Relaxed structures from a DFT study of interstitial H in amorphous In-Sn oxide (In:Sn = 1:1)

They can include metastable forms and reference structures, such as a clean host or a free molecule. Learned potentials proposed many of the starting structures, and made any amorphous part.

A periodic cell (HIn28O98Sn28, charge +1), relaxed in r2SCAN:
155
Lattice="12.6135 0 0 0 12.6135 0 0 0 12.6135" pbc="T T T"
Sn 8.241 1.509 0.09
Sn 6.816 7.913 0.107
In 5.483 11.761 0.133
O 3.634 10.311 0.165
O 9.811 9.584 0.415
O 6.882 2.914 0.528
O 4.785 1.065 0.565
O 3.998 3.71 0.578
In 10.079 7.358 0.804
In 12.428 0.913 0.861
O 1.593 2.015 0.928
In 7.309 4.9 1.036
In 11.745 10.42 0.997
In 1.015 3.994 1.203
O 0.936 11.705 1.202
O 9.675 2.812 1.269
O 10.746 5.34 1.292
O 5.497 8.746 1.328
O 8.71 0.208 1.508
O 8.011 7.029 1.544
Sn 8.453 10.807 1.522
Sn 3.488 8.513 1.563
Sn 5.378 2.449 1.823
O 1.496 8.126 1.772
O 3.803 6.486 1.858
O 6.423 11.527 2.111
O 11.396 8.592 2.267
O 10.288 11.049 2.552
O 12.176 3.528 2.748
O 5.659 4.287 2.696
O 11.952 0.705 2.913
Sn 10.21 4.035 2.865
O 8.271 4.76 2.986
O 8.114 9.53 3.038
O 6.959 1.929 3.126
O 2.011 4.368 3.069
O 3.789 9.669 3.144
O 4.567 1.019 3.159
In 5.966 9.636 3.239
In 9.934 0.407 3.308
In 3.878 5.154 3.444
Sn 0.348 8.232 3.482
In 7.758 6.76 3.725
O 0.907 10.23 3.84
Sn 6.414 0.129 3.92
O 9.681 2.367 3.968
O 5.951 7.672 3.95
In 10.059 9.538 4.033
In 0.783 12.338 4.005
O 1.821 1.64 4.132
O 12.467 6.41 4.24
O 9.596 7.473 4.174
Sn 0.796 3.32 4.318
In 6.977 3.607 4.375
O 8.312 12.378 4.524
O 2.019 7.956 4.588
O 10.337 4.715 4.844
Sn 2.708 9.847 4.847
O 5.842 11.022 4.78
Sn 3.711 1.441 4.886
O 4.305 3.441 4.92
O 2.884 11.933 4.921
O 10.697 11.152 5.312
O 6.757 5.529 5.373
O 3.695 5.995 5.371
O 11.668 8.608 5.406
Sn 10.769 6.593 5.55
O 5.635 1.053 5.641
O 12.07 2.687 5.757
In 1.436 6.422 5.83
Sn 9.998 2.885 5.87
In 5.309 7.431 5.895
O 1.461 4.308 5.984
O 4.119 9.139 6.096
O 0.313 12.345 6.104
O 8.08 3.35 6.182
In 8.952 11.758 6.459
O 3.01 1.575 6.725
Sn 4.242 4.508 6.658
O 1.532 10.04 6.686
O 9.888 1.041 6.792
O 9.023 6.604 6.801
Sn 11.793 10.162 6.829
In 5.656 10.487 6.796
O 12.125 6 6.925
O 6.789 8.702 6.863
In 2.222 12.096 6.952
O 9.64 9.742 7.117
Sn 7.463 5.09 7.287
O 5.844 3.588 7.409
Sn 12.532 4.075 7.422
In 11.865 0.859 7.488
O 5.298 6.067 7.533
In 6.209 1.527 7.609
O 7.094 11.854 7.559
O 10.61 3.511 7.732
O 2.244 6.814 7.741
O 4.058 11.329 7.82
Sn 8.476 8.336 7.968
O 0.656 2.334 8.239
O 3.036 4.162 8.22
O 12.539 8.879 8.296
In 2.094 8.868 8.363
O 11.57 11.568 8.362
Sn 2.769 2.186 8.618
O 2.064 0.267 8.883
O 7.384 6.774 8.898
O 7.688 1.338 9.012
O 8.23 4.343 8.973
O 4.604 1.318 9.113
In 9.333 2.564 9.23
O 3.972 8.434 9.181
O 0.42 4.702 9.325
O 10.022 7.512 9.26
Sn 2.102 5.724 9.42
O 7.895 9.688 9.442
In 5.362 6.887 9.455
O 11.112 1.289 9.589
Sn 3.78 12.099 9.641
In 7.347 11.984 9.758
Sn 11.778 8.135 9.986
H 11.594 4.86 10.099
In 8.901 5.964 10.205
O 1.141 7.41 10.207
O 2.531 10.377 10.193
In 0.232 2.185 10.439
O 10.682 4.652 10.424
Sn 11.199 11.962 10.447
O 2.258 2.733 10.514
O 3.823 5.69 10.476
O 10.957 9.87 10.543
O 5.306 11.083 10.559
O 9.205 11.716 10.646
O 0.457 0.019 11.038
O 5.803 8.24 11.028
Sn 4.118 9.293 10.999
Sn 8.985 9.692 11.113
O 9.347 2.385 11.334
O 3.166 0.001 11.506
O 8.57 7.714 11.62
O 7.03 0.227 11.753
O 11.567 7.274 11.857
Sn 1.746 11.247 12.016
O 8.688 5.069 12.088
O 0.547 9.623 12.124
In 3.188 1.974 12.227
O 3.248 7.78 12.221
O 12.143 2.996 12.289
Sn 10.335 3.936 12.322
In 1.004 7.509 12.408
O 1.756 5.469 12.542
O 5.89 6.021 12.549
O 7.362 10.072 12.52
O 11.036 12.214 12.549
Sn 3.853 5.667 12.584

A periodic cell (HIn28O98Sn28, charge +1), relaxed in HSE06:
155
Lattice="12.6135 0 0 0 12.6135 0 0 0 12.6135" pbc="T T T"
Sn 8.229 1.512 0.066
Sn 6.813 7.913 0.108
In 5.483 11.777 0.13
O 3.648 10.31 0.159
O 9.815 9.588 0.425
O 4.778 1.071 0.578
O 6.889 2.906 0.551
O 4.012 3.71 0.554
In 10.076 7.364 0.798
In 12.444 0.901 0.878
O 1.586 2.024 0.896
In 7.318 4.898 1.007
In 11.744 10.428 0.985
In 1.017 3.988 1.201
O 0.938 11.702 1.168
O 9.675 2.82 1.254
O 10.723 5.337 1.274
O 5.504 8.734 1.34
O 8.712 0.207 1.465
O 8.016 7.033 1.533
Sn 8.45 10.81 1.523
Sn 3.501 8.498 1.573
Sn 5.383 2.443 1.835
O 1.511 8.121 1.783
O 3.81 6.476 1.867
O 6.427 11.539 2.107
O 11.409 8.622 2.289
O 10.277 11.065 2.547
O 12.185 3.547 2.747
O 5.638 4.258 2.716
Sn 10.216 4.042 2.843
O 11.951 0.681 2.912
O 8.27 4.768 2.953
O 8.119 9.553 3.036
O 6.955 1.928 3.14
O 2.015 4.352 3.062
O 4.579 1.033 3.182
O 3.791 9.639 3.158
In 5.97 9.648 3.238
In 9.915 0.434 3.259
In 3.869 5.138 3.452
Sn 0.365 8.247 3.482
In 7.765 6.764 3.708
Sn 6.413 0.138 3.933
O 9.701 2.381 3.948
O 0.915 10.238 3.852
O 5.997 7.705 3.982
In 10.072 9.543 4.013
O 1.82 1.641 4.139
In 0.764 12.345 4.055
O 12.463 6.444 4.236
O 9.582 7.491 4.189
Sn 0.806 3.323 4.314
In 7.021 3.623 4.349
O 8.321 12.4 4.506
O 2.001 7.969 4.62
O 10.325 4.73 4.814
O 5.872 11.028 4.779
Sn 3.703 1.441 4.899
O 4.254 3.436 4.948
Sn 2.705 9.851 4.858
O 2.879 11.928 4.933
O 10.693 11.109 5.348
O 6.774 5.524 5.361
O 3.714 5.995 5.366
O 11.641 8.594 5.444
Sn 10.761 6.597 5.536
O 5.625 1.043 5.657
O 12.071 2.723 5.736
In 1.416 6.425 5.834
Sn 10.015 2.889 5.85
In 5.31 7.443 5.896
O 1.445 4.323 5.974
O 4.137 9.156 6.076
O 0.335 12.399 6.12
O 8.11 3.37 6.15
In 8.95 11.772 6.435
O 3.011 1.558 6.733
Sn 4.259 4.519 6.658
O 1.544 10.044 6.705
O 9.907 1.04 6.752
O 9.014 6.609 6.812
In 5.66 10.497 6.791
O 12.102 5.975 6.896
O 6.763 8.702 6.911
Sn 11.709 10.101 6.882
In 2.224 12.084 6.962
O 9.61 9.737 7.161
Sn 7.485 5.091 7.262
O 5.871 3.604 7.385
Sn 12.53 4.067 7.414
In 11.853 0.843 7.498
O 5.302 6.077 7.526
In 6.183 1.543 7.616
O 7.121 11.83 7.555
O 10.62 3.476 7.721
O 2.222 6.829 7.739
O 4.076 11.338 7.832
Sn 8.452 8.329 7.992
O 0.641 2.328 8.242
O 3.051 4.158 8.207
O 12.529 8.878 8.332
In 2.082 8.875 8.369
O 11.544 11.553 8.359
Sn 2.753 2.187 8.608
O 2.08 0.267 8.88
O 8.261 4.35 8.939
O 7.377 6.766 8.915
O 7.692 1.327 8.977
O 4.591 1.327 9.105
In 9.327 2.557 9.216
O 3.941 8.42 9.209
O 0.433 4.72 9.286
O 10.02 7.511 9.28
Sn 2.1 5.737 9.403
In 5.352 6.897 9.446
O 7.9 9.678 9.47
O 11.103 1.266 9.593
Sn 3.783 12.106 9.643
In 7.364 11.977 9.744
Sn 11.769 8.126 10.014
H 11.61 4.851 10.1
In 8.904 5.955 10.195
O 1.118 7.39 10.22
O 2.544 10.379 10.201
In 0.237 2.123 10.446
O 10.701 4.674 10.439
Sn 11.191 11.944 10.445
O 2.246 2.7 10.504
O 3.802 5.703 10.477
O 10.951 9.861 10.559
O 5.298 11.09 10.565
O 9.205 11.7 10.655
O 5.786 8.228 11.04
Sn 4.119 9.298 11.009
O 0.455 12.584 10.991
Sn 8.984 9.686 11.131
O 9.329 2.391 11.319
O 3.159 0.004 11.503
O 8.567 7.716 11.634
O 7.022 0.235 11.734
O 11.577 7.297 11.886
Sn 1.748 11.24 12
O 8.686 5.05 12.063
O 0.558 9.62 12.134
In 3.194 1.978 12.221
O 3.254 7.782 12.238
O 12.13 2.973 12.269
Sn 10.336 3.925 12.307
In 1.017 7.514 12.417
O 7.373 10.066 12.533
O 11.065 12.22 12.539
O 1.761 5.477 12.58
Sn 3.85 5.667 12.591
O 5.885 6.024 12.57

A periodic cell (HIn28O98Sn28, charge -1), relaxed in r2SCAN:
155
Lattice="12.6135 0 0 0 12.6135 0 0 0 12.6135" pbc="T T T"
Sn 6.869 7.914 0.106
Sn 8.163 1.479 0.215
O 3.659 10.305 0.164
In 5.361 11.81 0.172
O 9.837 9.593 0.428
O 6.806 2.917 0.546
O 3.987 3.728 0.495
O 4.651 1.103 0.589
In 12.464 0.951 0.832
In 10.116 7.361 0.8
O 1.556 2.159 1.017
In 7.329 4.888 1.047
In 11.759 10.443 0.998
H 0.441 5.859 1.139
In 0.889 4.144 1.195
O 0.955 11.717 1.201
O 9.54 2.813 1.322
O 10.534 5.311 1.31
O 5.518 8.709 1.335
Sn 3.512 8.492 1.524
Sn 8.453 10.803 1.523
O 8.678 0.189 1.618
O 8.043 7.035 1.55
Sn 5.279 2.488 1.818
O 3.689 6.427 1.751
O 1.532 8.162 1.758
O 6.367 11.534 2.114
O 11.418 8.585 2.259
O 10.299 11.03 2.559
O 5.578 4.304 2.711
O 12.107 3.544 2.791
O 11.97 0.686 2.919
Sn 10.144 4.018 2.897
O 8.196 4.737 3.021
O 6.894 1.952 3.119
O 2.016 4.319 3.076
O 3.788 9.649 3.126
O 8.1 9.563 3.059
O 4.521 1.042 3.192
In 5.952 9.649 3.24
In 9.972 0.356 3.399
In 3.821 5.201 3.439
Sn 0.376 8.229 3.458
In 7.762 6.752 3.712
Sn 6.392 0.149 3.926
O 5.949 7.668 3.92
O 0.922 10.22 3.855
O 9.674 2.339 3.999
In 10.059 9.549 4.047
In 0.786 12.326 4.026
O 1.792 1.63 4.205
O 9.593 7.491 4.156
Sn 0.771 3.323 4.306
O 12.474 6.44 4.257
In 6.861 3.605 4.41
O 2.042 7.939 4.583
O 8.278 12.413 4.569
Sn 2.733 9.832 4.849
O 5.835 11.036 4.791
Sn 3.695 1.47 4.932
O 10.308 4.74 4.854
O 2.871 11.926 4.921
O 4.314 3.46 4.97
O 10.647 11.219 5.282
O 6.773 5.564 5.361
O 3.7 6.002 5.395
O 11.659 8.671 5.393
Sn 10.774 6.625 5.529
O 5.621 1.064 5.671
O 12.056 2.71 5.745
Sn 9.98 2.9 5.889
In 1.464 6.469 5.9
In 5.347 7.42 5.875
O 1.452 4.347 5.965
O 4.184 9.138 6.054
O 8.057 3.369 6.16
O 0.274 12.247 6.172
In 8.942 11.802 6.505
Sn 4.205 4.519 6.725
O 1.636 9.994 6.695
O 9.901 1.069 6.819
O 2.982 1.561 6.767
O 9.047 6.625 6.778
Sn 11.778 10.24 6.821
In 5.678 10.485 6.817
O 12.131 6.081 6.914
O 6.803 8.694 6.892
In 2.243 12.058 6.957
O 9.632 9.754 7.067
Sn 7.459 5.096 7.271
O 5.838 3.588 7.4
Sn 12.517 4.149 7.368
O 5.365 6.064 7.508
In 11.869 0.884 7.566
O 7.094 11.865 7.607
In 6.148 1.534 7.672
O 10.602 3.571 7.711
O 2.296 6.752 7.836
O 4.111 11.396 7.824
Sn 8.523 8.337 7.968
O 0.599 2.404 8.203
O 3.035 4.126 8.285
O 12.529 8.964 8.279
In 2.092 8.811 8.414
O 11.414 11.612 8.369
Sn 2.636 2.168 8.669
O 2.011 0.223 8.87
O 8.214 4.34 8.944
O 7.481 6.778 8.894
O 7.663 1.364 9.054
O 4.068 8.518 9.124
O 4.52 1.355 9.171
O 0.45 4.786 9.245
O 10.091 7.498 9.233
In 9.339 2.607 9.328
In 5.476 6.987 9.384
O 7.942 9.686 9.44
Sn 2.167 5.703 9.632
O 11.152 1.377 9.652
Sn 3.744 12.111 9.657
In 7.339 12.016 9.823
Sn 11.816 8.18 9.992
In 9.059 5.891 10.154
O 1.171 7.528 10.172
O 2.559 10.349 10.194
In 12.515 2.977 10.328
O 10.652 4.284 10.404
O 4.094 5.729 10.353
O 2.054 2.735 10.524
Sn 11.2 12.04 10.495
O 10.972 9.896 10.562
O 5.302 11.116 10.561
O 9.199 11.725 10.697
O 5.859 8.27 11.034
Sn 4.166 9.302 10.982
O 0.467 12.414 11.024
Sn 9.016 9.687 11.121
O 9.264 2.238 11.421
O 3.134 12.606 11.527
O 8.63 7.699 11.617
O 1.949 5.425 11.811
O 11.562 7.224 11.812
O 6.977 0.189 11.853
O 8.598 5.029 12.009
Sn 1.714 11.176 12
In 3.038 2.002 12.21
O 3.284 7.791 12.174
O 0.549 9.533 12.182
Sn 10.209 3.873 12.336
O 12.062 3.011 12.409
Sn 3.939 5.66 12.44
In 1.004 7.386 12.422
O 7.394 10.042 12.533
O 5.936 6.044 12.598
O 11.016 12.273 12.608

A periodic cell (HIn28O98Sn28, charge -1), relaxed in HSE06:
155
Lattice="12.6135 0 0 0 12.6135 0 0 0 12.6135" pbc="T T T"
Sn 6.873 7.919 0.109
Sn 8.146 1.487 0.202
O 3.685 10.307 0.157
In 5.348 11.831 0.18
O 9.844 9.606 0.438
O 3.992 3.733 0.473
O 4.631 1.115 0.608
O 6.803 2.919 0.571
In 10.124 7.369 0.781
In 12.48 0.942 0.88
O 1.546 2.167 0.996
In 7.344 4.89 1.012
In 11.76 10.455 0.981
H 0.465 5.831 1.11
In 0.863 4.127 1.215
O 0.955 11.713 1.154
O 9.531 2.833 1.31
O 10.536 5.314 1.297
O 5.529 8.693 1.349
O 8.058 7.041 1.535
Sn 3.528 8.475 1.524
Sn 8.452 10.809 1.528
O 8.686 0.191 1.581
Sn 5.272 2.488 1.832
O 3.702 6.413 1.752
O 1.55 8.13 1.752
O 6.365 11.551 2.114
O 11.433 8.608 2.269
O 10.292 11.046 2.554
O 5.546 4.273 2.747
O 12.105 3.533 2.804
O 11.974 0.642 2.949
Sn 10.15 4.031 2.881
O 8.195 4.75 2.984
O 6.88 1.953 3.128
O 2.001 4.302 3.082
O 3.789 9.621 3.127
O 8.104 9.588 3.057
O 4.521 1.055 3.217
In 5.953 9.662 3.24
In 9.952 0.373 3.371
In 3.797 5.183 3.449
Sn 0.401 8.235 3.44
In 7.776 6.761 3.685
Sn 6.377 0.161 3.936
O 6.002 7.699 3.94
O 0.934 10.204 3.866
O 9.687 2.356 3.98
In 10.074 9.549 4.023
In 0.759 12.301 4.111
O 1.772 1.609 4.227
O 9.583 7.505 4.169
Sn 0.774 3.307 4.314
O 12.46 6.488 4.264
In 6.914 3.623 4.376
O 2.038 7.929 4.593
O 8.27 12.456 4.556
O 10.309 4.757 4.829
O 5.862 11.044 4.788
Sn 3.677 1.459 4.949
Sn 2.747 9.812 4.86
O 2.85 11.908 4.936
O 4.231 3.443 5.003
O 6.792 5.559 5.342
O 10.6 11.197 5.301
O 3.725 5.995 5.396
O 11.611 8.681 5.446
Sn 10.766 6.64 5.53
O 5.6 1.053 5.687
O 12.056 2.714 5.734
Sn 9.997 2.908 5.869
In 1.449 6.471 5.907
In 5.375 7.414 5.87
O 1.417 4.362 5.954
O 4.247 9.138 5.998
O 8.086 3.394 6.125
O 0.256 12.172 6.235
In 8.916 11.835 6.485
Sn 4.229 4.52 6.724
O 1.745 9.955 6.715
O 9.918 1.077 6.78
O 2.954 1.513 6.77
O 9.037 6.631 6.792
In 5.688 10.487 6.81
O 12.116 6.065 6.901
O 6.788 8.69 6.94
Sn 11.655 10.229 6.867
In 2.256 12.009 6.982
O 9.584 9.768 7.112
Sn 7.476 5.098 7.244
O 5.866 3.588 7.368
Sn 12.513 4.141 7.363
O 5.399 6.058 7.5
In 11.853 0.869 7.58
O 7.107 11.854 7.607
In 6.131 1.539 7.679
O 10.61 3.558 7.695
O 2.281 6.747 7.839
O 4.147 11.399 7.842
Sn 8.501 8.338 7.997
O 0.586 2.389 8.19
O 3.052 4.107 8.265
O 12.521 9.022 8.298
In 2.088 8.8 8.433
O 11.318 11.628 8.379
Sn 2.623 2.157 8.653
O 2.037 0.212 8.87
O 8.235 4.352 8.912
O 7.483 6.783 8.923
O 7.672 1.358 9.027
O 4.514 1.362 9.159
O 0.479 4.761 9.228
O 10.097 7.499 9.24
O 4.056 8.497 9.154
In 9.335 2.616 9.325
In 5.477 6.989 9.381
O 7.949 9.691 9.471
Sn 2.174 5.705 9.626
O 11.142 1.385 9.662
Sn 3.759 12.117 9.662
In 7.352 12.019 9.822
Sn 11.807 8.202 9.997
In 9.066 5.887 10.138
O 1.146 7.533 10.146
O 2.587 10.349 10.202
In 12.514 2.975 10.325
O 4.1 5.73 10.343
O 10.654 4.281 10.401
O 2.045 2.708 10.511
Sn 11.18 12.043 10.498
O 10.956 9.899 10.578
O 5.308 11.129 10.568
O 9.191 11.727 10.731
O 0.458 12.331 10.943
O 5.859 8.264 11.045
Sn 4.185 9.311 10.99
Sn 9.012 9.692 11.143
O 9.231 2.259 11.416
O 3.127 -0.001 11.523
O 8.637 7.713 11.632
O 6.957 0.208 11.849
O 1.966 5.462 11.772
O 11.579 7.249 11.817
O 8.613 5.035 11.991
Sn 1.71 11.172 11.967
In 3.036 2.01 12.204
O 3.3 7.798 12.181
O 0.562 9.53 12.189
Sn 10.211 3.869 12.325
O 12.052 3.008 12.401
Sn 3.942 5.662 12.433
In 1.025 7.402 12.396
O 5.937 6.049 12.612
O 7.409 10.037 12.55
O 11.056 12.3 12.603

A periodic cell (HIn28O98Sn28, charge +1), relaxed in r2SCAN:
155
Lattice="12.6135 0 0 0 12.6135 0 0 0 12.6135" pbc="T T T"
Sn 6.847 7.892 0.107
O 3.646 10.286 0.149
Sn 8.15 1.461 0.244
In 5.38 11.767 0.184
O 9.832 9.571 0.42
O 6.8 2.902 0.53
O 3.951 3.694 0.546
O 4.686 1.071 0.569
In 12.466 0.877 0.769
In 10.108 7.357 0.807
O 1.607 1.986 1.006
In 7.301 4.875 1.042
In 11.752 10.411 1
In 1.012 3.972 1.198
O 0.942 11.65 1.197
O 9.548 2.837 1.332
O 10.656 5.323 1.279
O 5.52 8.733 1.329
O 8.024 7.005 1.543
Sn 8.459 10.782 1.519
O 8.704 0.17 1.62
Sn 3.514 8.505 1.558
Sn 5.287 2.453 1.818
O 1.526 8.128 1.762
O 3.806 6.483 1.855
O 6.402 11.524 2.124
O 11.42 8.573 2.241
O 10.306 11.011 2.578
O 5.615 4.285 2.682
O 12.156 3.581 2.756
O 11.981 0.706 2.873
Sn 10.178 4.047 2.871
O 8.226 4.756 3.014
O 6.929 1.933 3.107
O 2.029 4.356 3.05
O 8.11 9.541 3.057
O 3.8 9.698 3.125
O 4.555 1.025 3.191
In 5.965 9.649 3.246
In 9.991 0.357 3.36
In 3.871 5.179 3.453
Sn 0.372 8.269 3.453
In 7.748 6.762 3.719
O 0.923 10.256 3.848
Sn 6.436 0.14 3.939
O 9.727 2.341 3.961
O 5.951 7.688 3.964
In 0.797 12.363 3.995
In 10.04 9.557 4.079
O 1.827 1.661 4.179
O 12.492 6.449 4.211
O 9.589 7.489 4.158
Sn 0.791 3.331 4.284
In 6.901 3.604 4.376
O 2.061 7.987 4.541
O 8.33 12.434 4.6
O 10.334 4.736 4.833
Sn 2.733 9.876 4.838
O 5.874 11.03 4.805
Sn 3.72 1.457 4.925
O 4.38 3.448 4.947
O 2.899 11.959 4.92
O 10.685 11.206 5.349
O 6.727 5.542 5.38
O 3.711 5.995 5.381
O 11.666 8.649 5.382
Sn 10.791 6.621 5.502
O 5.64 1.058 5.678
O 12.063 2.776 5.772
Sn 9.988 2.891 5.837
In 1.487 6.478 5.787
O 1.524 4.35 5.907
In 5.306 7.439 5.909
O 8.084 3.379 6.136
O 4.137 9.165 6.099
O 0.32 12.4 6.113
In 8.978 11.808 6.535
Sn 4.26 4.502 6.685
O 1.552 10.061 6.677
O 3.033 1.621 6.774
O 9.051 6.589 6.78
In 5.693 10.485 6.822
O 9.906 1.148 6.916
O 12.172 6.075 6.866
O 6.786 8.668 6.921
Sn 11.777 10.166 6.85
In 2.235 12.115 6.939
O 9.64 9.707 7.091
Sn 0.03 4.175 7.317
Sn 7.455 5.092 7.267
O 5.88 3.603 7.472
O 5.294 6.072 7.546
In 11.909 0.859 7.571
O 7.12 11.853 7.619
In 6.118 1.511 7.677
O 10.656 3.717 7.67
O 2.277 6.856 7.702
O 4.093 11.386 7.814
Sn 8.509 8.287 7.975
H 9.995 4.328 8.104
O 0.596 2.434 8.212
O 3.029 4.161 8.22
O 12.557 8.903 8.303
In 2.121 8.897 8.36
O 11.472 11.58 8.354
Sn 2.653 2.191 8.682
O 8.524 4.309 8.797
O 2.006 0.252 8.864
O 7.445 6.645 8.905
O 7.558 1.343 9.133
O 4.512 1.358 9.188
O 0.475 4.82 9.221
O 10.094 7.431 9.233
O 4.006 8.399 9.173
In 9.284 2.413 9.423
Sn 2.18 5.786 9.389
O 7.918 9.601 9.449
In 5.429 6.873 9.471
O 11.158 1.351 9.633
Sn 3.737 12.099 9.645
In 7.297 11.955 9.843
Sn 11.82 8.122 9.997
In 9.054 5.882 10.209
O 1.196 7.434 10.197
O 2.558 10.336 10.166
In 12.529 2.981 10.322
O 10.689 4.222 10.406
O 2.073 2.783 10.533
O 3.871 5.681 10.472
O 10.963 9.846 10.533
O 5.295 11.086 10.546
Sn 11.211 11.984 10.483
O 9.204 11.686 10.611
O 5.846 8.232 11.024
Sn 4.15 9.269 10.983
O 0.462 12.434 11.046
Sn 9.013 9.658 11.113
O 9.318 2.172 11.481
O 3.138 12.579 11.509
O 8.623 7.662 11.623
O 11.58 7.201 11.832
O 7.011 0.134 11.878
O 8.613 4.968 12.017
Sn 1.719 11.169 11.993
O 0.535 9.539 12.122
In 3.08 1.96 12.183
O 3.277 7.763 12.213
Sn 10.257 3.851 12.347
O 12.122 2.998 12.425
In 1.016 7.469 12.412
O 1.759 5.451 12.532
O 7.396 10.015 12.521
Sn 3.861 5.654 12.582
O 5.893 6.011 12.558
O 10.992 12.206 12.582

A periodic cell (HIn28O98Sn28, charge +1), relaxed in HSE06:
155
Lattice="12.6135 0 0 0 12.6135 0 0 0 12.6135" pbc="T T T"
Sn 6.846 7.89 0.111
O 3.67 10.287 0.139
Sn 8.126 1.46 0.217
In 5.369 11.783 0.188
O 9.84 9.578 0.432
O 3.963 3.694 0.524
O 4.671 1.078 0.584
O 6.801 2.897 0.552
In 12.485 0.875 0.796
In 10.104 7.364 0.803
O 1.601 2.001 0.977
In 7.307 4.873 1.024
In 11.754 10.425 0.986
O 0.943 11.649 1.145
In 1.005 3.973 1.193
O 9.552 2.84 1.322
O 10.633 5.326 1.268
O 5.53 8.721 1.344
O 8.03 7.01 1.537
Sn 8.454 10.781 1.522
O 8.706 0.166 1.567
Sn 3.53 8.5 1.563
Sn 5.285 2.45 1.828
O 1.544 8.13 1.769
O 3.812 6.479 1.863
O 6.403 11.535 2.121
O 11.431 8.611 2.269
O 10.297 11.035 2.573
O 5.591 4.263 2.698
O 12.163 3.601 2.754
O 11.988 0.68 2.88
Sn 10.181 4.057 2.853
O 2.032 4.347 3.039
O 8.22 4.762 2.989
O 6.922 1.938 3.12
O 8.119 9.563 3.057
O 3.805 9.674 3.137
O 4.567 1.039 3.214
In 5.971 9.66 3.25
In 9.971 0.396 3.294
Sn 0.398 8.289 3.449
In 3.86 5.168 3.459
In 7.759 6.762 3.705
Sn 6.434 0.153 3.947
O 9.75 2.359 3.941
O 0.936 10.265 3.86
O 6.001 7.716 3.992
In 10.065 9.558 4.049
In 0.782 12.373 4.058
O 1.833 1.669 4.182
O 12.491 6.492 4.21
O 9.577 7.504 4.176
Sn 0.802 3.336 4.275
In 6.919 3.62 4.359
O 2.051 8.001 4.569
O 8.342 12.466 4.568
O 10.323 4.755 4.803
O 5.915 11.04 4.804
Sn 3.718 1.458 4.939
Sn 2.739 9.88 4.854
O 2.9 11.96 4.931
O 4.357 3.444 4.972
O 6.737 5.537 5.378
O 3.723 5.994 5.376
O 11.632 8.635 5.431
O 10.667 11.155 5.401
Sn 10.789 6.626 5.493
O 5.638 1.053 5.694
O 12.065 2.814 5.742
Sn 10.004 2.902 5.814
In 1.474 6.484 5.79
O 1.512 4.367 5.893
In 5.316 7.441 5.908
O 8.109 3.398 6.106
O 4.179 9.178 6.061
O 0.352 12.46 6.131
In 8.964 11.839 6.499
Sn 4.275 4.513 6.685
O 1.609 10.059 6.7
O 3.044 1.611 6.781
O 12.161 6.053 6.843
O 9.044 6.585 6.797
In 5.705 10.488 6.815
O 9.927 1.154 6.868
Sn 11.642 10.088 6.924
O 6.764 8.656 6.971
In 2.245 12.1 6.95
O 9.597 9.685 7.153
Sn 0.032 4.165 7.3
Sn 7.478 5.088 7.25
O 5.903 3.622 7.46
O 5.284 6.083 7.542
In 11.896 0.839 7.578
O 10.665 3.709 7.649
O 7.157 11.816 7.612
In 6.09 1.534 7.687
O 2.251 6.866 7.705
O 4.132 11.408 7.821
Sn 8.478 8.264 8.007
H 10.005 4.306 8.092
O 0.582 2.424 8.199
O 3.041 4.158 8.208
O 12.545 8.906 8.338
In 2.109 8.9 8.373
O 11.428 11.569 8.351
Sn 2.642 2.19 8.671
O 8.541 4.298 8.78
O 2.035 0.252 8.859
O 7.432 6.616 8.917
O 7.564 1.316 9.095
O 4.505 1.372 9.187
O 0.497 4.797 9.196
O 3.98 8.381 9.201
O 10.091 7.415 9.26
In 9.268 2.406 9.423
Sn 2.177 5.789 9.375
In 5.414 6.874 9.464
O 7.916 9.577 9.484
O 11.136 1.345 9.628
Sn 3.751 12.108 9.645
In 7.307 11.935 9.827
Sn 11.809 8.111 10.028
In 9.049 5.86 10.202
O 1.168 7.405 10.204
O 2.578 10.334 10.166
In 12.52 2.979 10.309
O 10.693 4.219 10.412
O 2.059 2.758 10.521
O 3.849 5.69 10.475
O 10.948 9.833 10.543
O 5.296 11.089 10.542
Sn 11.196 11.971 10.478
O 9.197 11.67 10.631
O 5.833 8.213 11.035
Sn 4.159 9.273 10.99
O 0.455 12.356 10.96
Sn 9.01 9.647 11.133
O 9.288 2.188 11.472
O 3.13 12.581 11.501
O 8.622 7.662 11.641
O 6.986 0.144 11.857
O 11.591 7.217 11.864
O 8.613 4.956 12.005
Sn 1.711 11.162 11.955
O 0.545 9.529 12.126
In 3.082 1.963 12.173
O 3.285 7.767 12.228
Sn 10.255 3.844 12.341
O 12.116 3.001 12.412
In 1.033 7.474 12.417
O 7.411 10.004 12.534
O 1.766 5.462 12.566
Sn 3.859 5.655 12.591
O 5.89 6.013 12.582
O 11.031 12.227 12.569
